Calculations on Si₂PF₁₁ [Cm] with r2SCAN+rVV10 yield a formation energy of -3.14 eV/atom.

Calculations on TaHS [P-3m1] with r2SCAN yield an energy above competing phases of -14 meV/atom and a states at Fermi level of 0.12 per eV per atom.

With r2SCAN, we obtain for Sn₃Cs [P6₃/mmc] a formation energy of -0.18 eV/atom.

With r2SCAN, we obtain for ZnLuSi [P-6m2] a density of 8.07 g/cm³, an energy above competing phases of 11 meV/atom, a cohesive energy of 4.11 eV/atom and a states at Fermi level of 0.33 per eV per atom.

Calculations on Tl₄Na [C2/m] with r2SCAN yield a volume of 29.2 Å³/atom.

With r2SCAN+rVV10, we obtain for AuKS₂ [C2/m] a density of 4.60 g/cm³, an energy above competing phases of 62 meV/atom and a cohesive energy of 3.35 eV/atom.

Calculations on half-Heusler PbAuY with PBE yield a lowest plasma frequency of any direction of 0.61 eV, a highest plasma frequency of any direction of 0.61 eV, a root-mean-square Fermi velocity of 2.39 10⁵ m/s, a resistivity times mean free path of 340.2 10⁻¹⁶ Ω m², a resistivity times mean free path, along the best axis of 340.2 10⁻¹⁶ Ω m² and a resistivity times mean free path, along the worst axis of 340.2 10⁻¹⁶ Ω m².

Calculations on HgPO3Cl [P21] with r2SCAN+rVV10 yield a highest vibration at Γ, without the longitudinal shift of 1255 cm⁻¹, a strongest Raman line between 120 and 400 cm⁻¹ of 329 cm⁻¹, a scattering efficiency of the strongest Raman line between 120 and 400 cm⁻¹ of 166.9 10⁻⁹ per cm and steradian, a scattering efficiency of all the Raman lines between 120 and 400 cm⁻¹, longitudinal ones aside of 556.6 10⁻⁹ per cm and steradian and a share of the strongest Raman line between 120 and 400 cm⁻¹ in the spectrum's area of 21 %.